{"compound": "orthorhombic CaTiO₃", "space_group": "Pnma, No. 62", "system": "(001) slab, t_film = 5.3 Å", "method": "PBE", "electron affinity [eV]": 3.00}
{"compound": "rock-salt MgSe", "space_group": "Fm-3m", "system": "neutral Mg vacancy, 32-atom cell", "lab value": "undoped MgSe (zinc blende, F-43m): band gap = 4.05 eV (300 K)", "method": "mBJ", "calculated widest gap near the Fermi level [eV]": 2.667, "calculated gap between filled and empty levels [eV]": 0.000}
{"compound": "CoNi₃GeSi₃", "space_group": "Imm2, No. 44", "method": "MACE-MPA-0 (machine-learned potential)", "highest zone-centre vibration of the computed cell [cm⁻¹]": 344.1}
{"compound": "Sc₂VN₃", "space_group": "P-3m1, No. 164", "system": "(10-10) slab, t_film = 5.3 Å", "method": "PET-MAD-S 1.6 (machine-learned potential)", "surface energy [J/m2]": 2.63}
{"compound": "HfSn₂SiO₈", "space_group": "P-1, No. 2", "method": "PBE", "calculated band gap [eV]": 2.38}
{"compound": "Hf6ZrInN8", "space_group": "Fm-3m", "method": "PBEsol", "density [g/cm³]": 12.49, "mean distance to the nearest neighbour [Å]": 2.255, "lattice constant a [Å]": 9.039, "mean distance from Zr to its 6 nearest neighbours [Å]": 2.273, "mean distance from In to its 6 nearest neighbours [Å]": 2.246}
{"compound": "MgAl3", "space_group": "P63/mmc", "method": "PBEsol", "density [g/cm³]": 2.489, "mean distance to the nearest neighbour [Å]": 2.864, "lattice constant a [Å]": 5.884, "lattice constant c [Å]": 4.683, "mean distance from Mg to its 12 nearest neighbours [Å]": 2.935, "mean distance from Al to its 12 nearest neighbours [Å]": 2.912}
{"compound": "4H-Au", "space_group": "P6₃/mmc, No. 194", "method": "rSCAN", "density of states within about 0.2 eV of the Fermi level [states/eV per atom]": 0.270, "mean Fermi velocity [10⁵ m/s]": 14.12}
{"compound": "RuCuAl₄", "space_group": "P4/mmm, No. 123", "method": "SevenNet-0 (machine-learned potential)", "bulk modulus [GPa]": 109}
{"compound": "GeSiO₄", "space_group": "I4₁md, No. 109", "system": "(110) slab, t_film = 8.7 Å", "method": "optB88-vdW", "remark": "doubtful: it includes the strain energy of another functional's geometry", "surface energy [J/m2]": 1.23}
{"compound": "GaSe", "system": "neutral Ga-on-Se antisite in a sheet, 36-atom cell", "method": "PBE", "remark": "doubtful", "net spin moment of the cell [μB]": 1}
{"compound": "Rh₂Co₄Ni", "space_group": "Imm2, No. 44", "system": "(100) slab, t_film = 3.9 Å", "method": "PBE", "surface energy [J/m2]": 2.28}